First-principles data

- Mn_4 on single-layer MoSe2, lowest heaped or upright form: r²SCAN+rVV10 shortest Mn-Mn bond length in the cluster 2.65 angstrom, d_min to surface Se 2.54 angstrom, net Bader charge of the cluster 1.47 e, cluster net spin magnetic moment from Hirshfeld analysis 8.6 μ_B, E_adh, frozen free-cluster reference (positive = bound) 2.30 eV
- cubic OsAl in Pm-3m: RPBE on rescaled r²SCAN geometries (remark: not checked against measurements) bulk ballistic conductance per unit area along [111] at room temperature 1.35 ×10¹⁵ S/m²
- β-Si3N4(0001) surface with 6.0 NH2/nm² and 6.0 NH/nm², reaction N-H* + N-Si(NH2)3* → (N)2Si(NH2)2* + NH3 (condensation; following N-H* + SiCl4 → N-SiCl3* + HCl and then N-SiCl3* + NH3 → N-SiCl2(NH2)* + HCl and then N-SiCl2(NH2)* + NH3 → N-SiCl(NH2)2* + HCl and then N-SiCl(NH2)2* + NH3 → N-Si(NH2)3* + HCl; the grafted Si is bonded to one NH of the surface), 1.50 nm² cell: HSE06-D3(BJ)//r²SCAN+rVV10 with a ωB97M-V cluster correction (remark: not checked against measurements) energy of the separated products relative to the initial state 0.49 eV
- the aqueous reaction Br2 + Al(OH)2(AsH2)(H2O) → AsH2Br + AlBr(OH)2(H2O), undissociated molecules at 1 mol/L in pure water, no explicit solvent: ωB97M-V/C-PCM//B3LYP-D4 (remark: checked against only a few measurements) Gibbs free energy change for the reaction at 25 °C -254.0 kJ/mol
- bare α-Al2O3(0001), band of the Mo-O stretch of O bonded to two Al and Mo (mixed with the Al-O stretch of O bonded to two Al and Mo; one mode per cell) at the reacting site after the step MoCl5 → MoCl4* + Cl*, 1.4 nm² cell: r²SCAN+rVV10 (remark: not checked against measurements; the product may have lower forms) absolute IR intensity A per cell (E-field perpendicular to the surface) 100 km/mol
- In-Ga-Zn oxide (amorphous, 2:3:1 metal atomic ratio), In atom (bonded to 6 O at 2.08 to 2.40 Å), defect-free, quenched sample 7: r²SCAN with semicore states (remark: such values missed their lab check, which had only other elements; a learned potential made the glass) indium-115 quadrupolar coupling C_Q 205 MHz
- ZrSiO4 in I41/amd, P on Si's site, net spin 1 μB at charge 0 and 0 μB at charge -1, in a metastable form at charge 0: HISS (remark: one charge is never the lowest (negative U); it has rearranged away from the named sites; a lower electronic state was found; one vibration describes it poorly; such values missed their lab check) HR factor, q = 0, starting at the q = -1 geometry 40, effective phonon energy ħΩ in charge state 0, along the 0/-1 configuration coordinate 75 meV, HR factor, q = -1, starting at the q = 0 geometry 42, effective phonon energy ħΩ in charge state -1, along the 0/-1 configuration coordinate 55 meV, full width at half maximum of the emission band at 0 K for hole capture at charge -1 0.58 eV
- hydroxylated monoclinic HfO2(001), with 7.6 bridging OH per nm², surface Hf atom (bonded to 6 O, and to As of the adsorbate; 1.1 Å below the adsorbate-free surface's top heavy atom) beside intact adsorbed AsH3, coverage 0.95 per nm²: HSE06 ΔSCF on r²SCAN+rVV10 geometries (remark: its lab check passed, but had no case like this; its calibration, in a metal, may not carry over; less sure for a transition metal in a compound) Hf 4f7/2 binding energy (referenced to the vacuum level of the adsorbate-free surface, calibrated to one measured line) 21.34 eV